{"compound": "reaction Hf(N(CH3)2)3(Cp)* → Hf(cyclo[CCHCHCHCH])(N(CH3)2)3* + H* on Hf/N-terminated HfN(100)", "method": "harmonic transition-state theory on rev-vdW-DF2", "remark": "this method missed its lab check on barriers; an adsorbate's ring lies on the surface, and has nearly left its metal", "common logarithm of the rate constant of the back reaction in s⁻¹ per site, at 300 °C and unit coverages": -6.7}
{"compound": "Rh(cyclo[C(CHCH3)CHCHCHCH])(cod)* dissociation on Rh(211) (yielding Rh(cod)* + cyclo[C(CHCH3)CHCHCHCH]*)", "system": "cod: 1,5-cyclooctadiene", "method": "harmonic transition-state theory on r2SCAN+rVV10//rev-vdW-DF2", "remark": "the same calculation in rev-vdW-DF2 missed its lab check on barriers; the slab's lower magnetic state isn't used", "common logarithm of the rate constant of the back reaction in s⁻¹ per site, at 300 °C and unit coverages": 2.1}
{"compound": "the reaction SiH3CH3* → CH3* + SiH3* on Ru/Si-terminated CsCl-type RuSi(110) precovered with 2.1 tmm per nm²", "system": "0.97 nm² cell, tmm: trimethylenemethane", "method": "harmonic transition-state theory on RPBE//rev-vdW-DF2", "remark": "the surface itself rearranges", "common logarithm of the rate constant of the back reaction in s⁻¹ per site, at 300 °C and unit coverages": -3.7, "base-10 logarithm of the reaction probability per incident gas molecule at 300 °C, if not blocked by the layer": -18.8}
{"compound": "reaction SiH4* + I* → SiH3* + HI* on Si-terminated tetragonal MoSi2(112) precovered with 5.6 I per nm²", "system": "1.24 nm² cell", "method": "harmonic transition-state theory on rev-vdW-DF2", "remark": "this method missed its lab check on clean surfaces' barriers; the surface itself rearranges; the search may have missed a lower arrangement of the layer", "common logarithm of the rate constant of the back reaction in s⁻¹ per site, at 300 °C and unit coverages": 4.6}
{"compound": "Si3H8(ads) → SiH3SiH2(ads) + SiH3(ads) on CoSi2(111) (Si termination, Cl precoverage 9.0 nm⁻²)", "system": "1.12 nm² cell", "method": "harmonic transition-state theory on RPBE//rev-vdW-DF2", "remark": "the layer rearranges into a higher form than its reference, and a lower one may exist; an adsorbed state may be short-lived; the surface itself rearranges; may include a further rebuilding of the surface; only an estimate, as no saddle converged", "common logarithm of the rate constant of the back reaction in s⁻¹ per site, at 300 °C and unit coverages": 13.1}
{"compound": "formation of CH2OH* and H* from CH3OH* on the Ru(0001) slab with Cp preadsorbed at a surface density of 1.9 nm⁻²", "system": "1.59 nm² cell", "method": "harmonic transition-state theory on RPBE//rev-vdW-DF2", "common logarithm of the rate constant of the back reaction in s⁻¹ per site, at 300 °C and unit coverages": 6.1}
{"compound": "reaction TiCpCl3* + SiH3* → TiCpCl2* + SiH3Cl* on Si/Ti-terminated Ti5Si3(0001)", "method": "harmonic transition-state theory on rev-vdW-DF2", "remark": "this method missed its lab check on barriers; the program warned about an electronic state; an adsorbate's ring lies on the surface, and has nearly left its metal", "common logarithm of the rate constant of the back reaction in s⁻¹ per site, at 300 °C and unit coverages": -16.4}
{"compound": "hydrogen loss from adsorbed SiH3F (SiH3F* → SiH2F* + H*) on the Ni/Si-terminated NiSi(010) slab with bulk axes b < a < c", "method": "harmonic transition-state theory on RPBE//rev-vdW-DF2", "remark": "a bond is so stretched that an adsorbate may be little more than its pieces; the barrier may be too low, as DFT didn't follow the whole path", "common logarithm of the rate constant of the back reaction in s⁻¹ per site, at 300 °C and unit coverages": 6.8}
{"compound": "H2O2* → OOH* + H* step on iridium(111) carrying 2.5 preadsorbed N,N'-dimethylacetamidinate (Me-amd) ligands per nm²", "system": "1.61 nm² cell, Me-amd: N,N'-dimethylacetamidinate", "method": "harmonic transition-state theory on r2SCAN+rVV10//rev-vdW-DF2", "remark": "the same calculation in rev-vdW-DF2 missed its lab check on clean surfaces' barriers; an adsorbed state may be short-lived", "common logarithm of the rate constant of the back reaction in s⁻¹ per site, at 300 °C and unit coverages": 7.7}
{"compound": "reaction CO* → C* + O* on Al/Cu-terminated θ-CuAl2(101)", "method": "harmonic transition-state theory on rev-vdW-DF2", "remark": "this method missed its lab check on barriers; the surface itself rearranges", "common logarithm of the rate constant of the back reaction in s⁻¹ per site, at 300 °C and unit coverages": -5.2}
{"compound": "reaction Ni(dmap)2* → Ni(CH3N(CH3)CH2C(CH3)O)(dmap)* + H* on Al-terminated Ni2Al3(10-11)", "system": "dmap: 1-dimethylamino-2-propoxide", "method": "harmonic transition-state theory on RPBE//rev-vdW-DF2", "remark": "a bond is so stretched that an adsorbate may be little more than its pieces", "common logarithm of the rate constant of the back reaction in s⁻¹ per site, at 300 °C and unit coverages": 5.0}
{"compound": "reaction MoCp(CO)(NO)* → MoCp(NO)* + CO* on Mo(111)", "method": "harmonic transition-state theory on RPBE//rev-vdW-DF2", "remark": "further bonds break past the saddle", "common logarithm of the rate constant of the back reaction in s⁻¹ per site, at 300 °C and unit coverages": 10.0}
{"compound": "reaction Al(Cp)* → Al* + (Cp)* on Al/Ru-terminated RuAl(110)", "method": "harmonic transition-state theory on rev-vdW-DF2", "remark": "this method missed its lab check on barriers", "common logarithm of the rate constant of the back reaction in s⁻¹ per site, at 300 °C and unit coverages": 7.7, "reactive sticking coefficient at 300 °C (log10)": 0.0}
{"compound": "the reaction Mo(PF3)2* → Mo(PF3)* + PF3* on Si-terminated Mo5Si3(110)", "method": "harmonic transition-state theory on rev-vdW-DF2", "remark": "this method missed its lab check on barriers; a ligand is bound by another atom than usual; an earlier saddle may be higher", "common logarithm of the rate constant of the back reaction in s⁻¹ per site, at 300 °C and unit coverages": 0.4}
{"compound": "reaction of adsorbed Co(tmeda)Cl2 with adsorbed Si to give adsorbed Co(tmeda)Cl and adsorbed SiCl on Co(0001)", "system": "tmeda: tetramethylethylenediamine", "method": "harmonic transition-state theory on rev-vdW-DF2", "remark": "this method missed its lab check on barriers; a pose with a barely broken bond is lower; close to its periodic image, so may depend on the cell's size; only an estimate, as no saddle converged; further bonds break past the saddle", "common logarithm of the rate constant of the back reaction in s⁻¹ per site, at 300 °C and unit coverages": 9.1}